DFT results

crystal  space group  case  theory  remark  result
the gas-phase dissociative electron attachment e⁻ + RuH2Cl → RuH2 + Cl⁻  -  -  ωB97M-V//ωB97X-D3(BJ)  not checked against measurements; a species has a lower, rearranged form  thermochemical threshold Eth(0 K) -0.19 eV
cubic diamond (C)  -  tungsten interstitial defect (W(i)), at the global minimum of its migration energy profile  HSE06  a rival form or path lies close; the same calculation in r2SCAN missed its lab check  lowest principal elastic dipole moment at charge 0 (positive sign: defect expands the lattice) 43.2 eV; P2 (q = 0), elastic dipole tensor eigenvalue with P1 ≤ P2 ≤ P3 (positive for expansion) 59.0 eV; maximum eigenvalue of the elastic dipole tensor Pij for q = 0 (positive = expansive) 104.9 eV
zinc-blende GaP  -  diffusion of interstitial aluminum, path: the lowest for long-range travel, charge +1  r²SCAN  a rival form or path lies close; not checked against measurements  lowest principal value of the migration dipole tensor, P_saddle − ⟨P_ground⟩ with the ground state averaged over its orientations (positive when it dilates the lattice) -2.3 eV; middle principal value of the elastic dipole difference between the transition state and the orientational average of the ground state, positive for expansion -2.3 eV; ΔP_max, largest principal elastic dipole of the transition state after subtracting the orientation-averaged ground-state dipole (positive for dilatation of the crystal) 9.1 eV
gas-phase ion-pair dissociation e⁻ + CH2Cl2 → CH2Cl⁺ + Cl⁻ + e⁻  -  -  r²SCAN-D4//ωB97X-D3(BJ)  not checked against measurements  thermochemical threshold Eth(0 K) 8.55 eV
TiN (100), bare  -  reaction [C2H5O]* + MoF6 → F* + [C2H5O]MoF5 at a full inhibitor layer of ethanol (bound by EtOH → C2H5O* + ½ H2; 6.7 per nm²), surface cell area 1.78 nm²  optB88-vdW//r²SCAN+rVV10  not checked against measurements; from a constrained structure, not a true saddle; its electronic state is in doubt; the adsorbed precursor is ionized, so this holds only at about one per cell  ΔE‡ (from the adsorbed state) 1.50 eV
ZrHfO4  Cmmm  hafnium-site tantalum (TaHf), Δμi = 0 for all elements, relative to the elemental phases  HSE06  a hybrid suits this metal reservoir poorly; not checked against measurements  E_form (EF at midgap) 1.34 eV; most stable charge state with the Fermi level at midgap 1 e; formation energy in the +1 charge state with the Fermi level at the valence band maximum -1.32 eV; formation energy in the 0 charge state with the Fermi level at the valence band maximum 3.20 eV; formation energy in the -3 charge state with the Fermi level at the valence band maximum 18.61 eV
aqueous [In(C2H3O2)(H2O)5]²⁺  -  octahedral, singlet, ligand bound by 1 carboxyl O; ligand, in any protonation state: acetate  B3LYP-D4/C-PCM with no outer waters  -  bond distance between the indium centre and the carboxyl O donor atom 2.124 angstrom; r_min(In–O_water) 2.194 angstrom; length of the longest indium–water bond 2.226 angstrom
SiH2I2 + CH3OH → SiH2IOCH3 + HI (gas-phase protonolysis)  -  -  transition-state theory with Eckart tunneling on ωB97M-V//ωB97X-D3(BJ)  this method missed its lab check on rates; a lower saddle may exist  base-10 logarithm of the limiting high-pressure rate constant k∞ in cm³ molecule⁻¹ s⁻¹ at 100 °C -21.3; base-10 logarithm of the limiting high-pressure rate constant k∞ in cm³ molecule⁻¹ s⁻¹ at 200 °C -19.9; base-10 logarithm of the limiting high-pressure rate constant k∞ in cm³ molecule⁻¹ s⁻¹ at 300 °C -18.9; base-10 logarithm of the limiting high-pressure rate constant k∞ in cm³ molecule⁻¹ s⁻¹ at 400 °C -18.2